Computed values

Formula; Theory; Remark; Energy relative to the P41212 structure [meV/atom]
α-quartz silica; revPBE+D3(BJ); doubtful: it includes the strain energy of another functional's geometry; -25.49